amorphous indium gallium zinc oxide with an atomic ratio of In:Ga:Zn = 3:1:1, O atom (bonded to 3 In; 3.53 Å from the defect) at an O vacancy holding one H (charge +1; as H on metal; the missing O was bonded to 2 In and 2 Zn; nearest metals Zn at 1.5 Å, In at 2.2 Å, In at 2.3 Å, Zn at 2.3 Å and Zn at 3.4 Å); r²SCAN (remark: not checked against measurements; a learned potential made the glass; without the cell's charged background, about 0.2 eV higher per unit of positive charge; with the core hole its sign may differ); initial-state O 1s binding energy relative to the average for oxygen in the defect-free film -0.21 eV; O 1s BE shift (initial state only, same atom, defective minus pristine) -0.15 eV
hydroxylated monoclinic HfO2(-111) slab carrying 2.3 bridging and 2.3 terminal OH groups per square nanometer, band of the bend of OH bonded to two Hf (the lower in wavenumber of 2 such; one mode per cell) at the reacting site after the step O-H* + ZrCl4 → O-ZrCl3* + HCl, 1.3 nm² cell; PBEsol (remark: not checked against measurements; the product may have lower forms); absolute IR intensity A per cell (E-field perpendicular to the surface) 12 km/mol
a free-standing (001) film of 6 cation layers cut from polar orthorhombic (Pca21) ZrO2, polar axis c, 1×2 cell, with 2 × (OH⁻ added on the positive face and H⁺ added on the negative face), doped with 2 Ga for Zr and 1 O vacancy per 53 Å² cell, dopants in the middle layers; r2SCAN+rVV10 (remark: not checked against measurements; the doped film is only metastable; sensitive to the arrangement of H; the k-mesh can miss a band edge); ionization energy (IE) of the surface toward which the polarization points 6.06 eV; ionization potential (IP) of the negative polar face 5.99 eV; electron affinity χ of the positively poled surface 2.65 eV; E_ea (negatively polarised face) 2.58 eV; calculated electronic band gap (counting any surface states) 3.41 eV
a-InZnO (In:Zn = 5:1), O atom (neighbours Zn at 1.94 Å (which has 4 O), Zn at 1.98 Å (4 O), In at 2.21 Å (6 O), In at 2.26 Å (5 O); 2.57 Å from the defect) at interstitial H (charge -1; as H on metal; nearest metals Zn at 1.7 Å, In at 2.0 Å, Zn at 2.5 Å, Zn at 3.2 Å and In at 3.3 Å); LAK ΔSCF on r2SCAN geometries (remark: not checked against measurements; a learned potential made the glass; usually not the lowest form at this charge; without the cell's charged background, about 0.2 eV higher per unit of positive charge); O 1s core-level shift (CLS) from the mean O binding energy in the pristine film -0.29 eV
dissociation step Al(CH3)3(ad) → Al(CH3)2(ad) + CH3(ad) on Mo(321) precovered with 7.2 × 10¹⁴ CH3/cm², 1.11 nm² cell; rev-vdW-DF2 (remark: this method missed its lab check on clean surfaces' barriers; the saddle has no imaginary mode on a rigid slab; the layer rearranges into a higher form than its reference, and a lower one may exist; the search may have missed a lower arrangement of the layer); E_TS relative to the gas-phase reactant 0.17 eV
(Sc, Li)-codoped rock-salt MgO (2 Sc and 2 Li replacing Mg, 16 formula units), lowest arrangement found, stress-free, space group C2/m, pseudocubic axes a ≤ b ≤ c; PBEsol on r2SCAN+rVV10 geometries (remark: not checked against measurements); average a-axis dynamical effective charge of lithium 1.03 e; average Z*_bb(Li) 1.06 e; site-averaged BEC of Li along c 1.06 e; average a-axis dynamical effective charge of oxygen -2.09 e; average Z*_bb(O) -2.07 e; site-averaged BEC of O along c -2.07 e
sapphire (Al2O3), pair made of a La substitutional on Al and an Y substitutional on Al (La_Al–Y_Al), charge +2, spin 1, about C1 symmetry, nucleus: O with 4 Al at 1.86 to 1.99 Å, 2.55 Å from the atom with the most spin; DD-PBE0 on HSE06 geometries; ¹⁷O Fermi contact term -2.66 MHz; anisotropic part b of the ¹⁷O hyperfine interaction (A∥ = a_iso + 2b) -2.82 MHz; ¹⁷O NQCC 2.11 MHz; Voronoi atomic spin population ρ 0.029 electrons
non-crystalline Al2O3 layer over a non-crystalline In3GaZn2O8 underlayer, In atom (bonded to 6 O at 1.99 to 2.46 Å; 3.6 Å from the defect's centre; 6.6 Å into the amorphous In3GaZn2O8 from the other interface) at an O vacancy (charge +2; 6.8 Å into the amorphous In3GaZn2O8 from the interface) in a stack; r2SCAN ΔSCF on HSE06 geometries (remark: atoms' shifts narrowly missed their lab check; one small model of the interface; includes a wider rearrangement of the stack; an unsure alignment); In 3d binding energy shift relative to the average inside the defect-free amorphous In3GaZn2O8 0.27 eV
aqueous conversion of [Cd(C6H6O7)(H2O)3] (distorted octahedral, singlet, ligand bound by 1 alcohol OH and 2 carboxyl O, protonated at carboxyl O and coordinated alcohol O) to [Cd(C6H6O7)(H2O)4] (octahedral, singlet, ligand bound by 2 carboxyl O, protonated at alcohol O and carboxyl O), balanced by liquid water; ligand, in any protonation state: citrate; PBE0-D3(BJ)/SMD//B3LYP-D4 with no outer waters (remark: not checked against measurements); ΔG⦵ at 25 °C 18.5 kJ/mol
SiCl4 adsorbed on Ru/Si-terminated CsCl-type RuSi(110) precovered with 3.1 PF3 per nm², 0.97 nm² cell; RPBE//rev-vdW-DF2 (remark: the same calculation in rev-vdW-DF2 missed its lab check on clean surfaces); adsorption energy E_ads (negative = bound) 0.30 eV; change in adsorption energy relative to the clean surface (positive = weaker binding) -0.10 eV
Al vacancy near the interface of pseudomorphic Al0.5Ga0.5N on GaN(0001), 4.1 Å into the Al0.5Ga0.5N from interface 1, the Ga face, (0001), of GaN against Al0.5Ga0.5N, at a site bonded to 4 N; r²SCAN (remark: one site in one model; a metastable level in HSE06; a broken-symmetry spin state; the same calculation in HSE06 missed its lab check); ε(+1/0) − E_VBM, GaN 0.03 eV
zinc-blende GaP (space group F-43m), Ir on Ga's site, net spin 0 μB at charge +2 and 1 μB at charge +1; HISS (remark: such barriers missed their lab check, and real ones can be far lower); classical barrier for hole capture at charge state +1 (configuration-coordinate diagram) 0.00 eV; Marcus hole-capture barrier, q = +1 0.00 eV